Computed values

At the SevenNet-l3i5 (machine-learned potential) level, ZrHfSiGe in Pmn2₁, #31 shows a volume of 18.1 Å³/atom.
At the DFT-PBE level, the (112̄0) face of CuPt-ordered InAs₀.₅Sb₀.₅ in R3m, #160 (t_film = 8.9 Å) shows an electron affinity of 3.95 eV.
According to DFT-PBE, the (001) surface of Ru2GeSi in P21 (14.5 Å film) has a surface energy of 2.10 J/m2.
According to vdW-DF, an Au dopant on a Ni site in FeNiSb in R3m, #160 (substituted fraction x = 1/8) (remark: doubtful: it includes the strain energy of another functional's geometry) has a substitution energy of 1.09 eV.